Calculations on tetragonal BaIr<sub>2</sub>Zn<sub>2</sub> (space group I4/mmm, #139) with r2SCAN yield a shear elastic modulus of 43 GPa and a Young modulus of 114 GPa.
Calculations on monoclinic HfTa<sub>3</sub>N<sub>6</sub> (space group P2<sub>1</sub>/m, #11) with r2SCAN yield a shear elastic modulus of 150 GPa and a Young modulus of 386 GPa.
With r2SCAN, we obtain for cubic Sc<sub>4</sub>Bi<sub>3</sub> (space group I-43d, #220) a shear elastic modulus of 33 GPa and a Young modulus of 85 GPa.
With r²SCAN+U, we obtain for monoclinic YVW<sub>2</sub>O<sub>8</sub> (space group P2/c, #13) a shear elastic modulus of 66 GPa and a Young modulus of 175 GPa.
With PBEsol, we obtain for NiAs-type titanium monoantimonide a shear elastic modulus of 48 GPa and a Young modulus of 124 GPa.
With r2SCAN, we obtain for B1 lutetium monosulfide a shear elastic modulus of 51 GPa and a Young modulus of 133 GPa.
Calculations on rhombohedral CuFeO<sub>3</sub> (space group R-3, #148) with r²SCAN+U+rVV10 yield a shear elastic modulus of 93 GPa and a Young modulus of 244 GPa.
Calculations on Nb2OF5 (space group I4/mmm) with r2SCAN yield a shear elastic modulus of 39 GPa and a Young modulus of 106 GPa.
Calculations on BaOsGa3 (space group Pm-3m) with r2SCAN yield a shear elastic modulus of 50 GPa and a Young modulus of 126 GPa.
With r²SCAN+D4, we obtain for orthorhombic TiSe<sub>5</sub> (space group Cmcm, #63) a shear elastic modulus of 15 GPa and a Young modulus of 39 GPa.
Calculations on rhombohedral HgCdTeSe (space group R3m, #160) with r²SCAN+rVV10 yield a shear elastic modulus of 13 GPa and a Young modulus of 36 GPa.
Calculations on rhombohedral Ba<sub>3</sub>Lu<sub>4</sub>O<sub>9</sub> (space group R3, #146) with r²SCAN+rVV10 yield a shear elastic modulus of 59 GPa and a Young modulus of 152 GPa.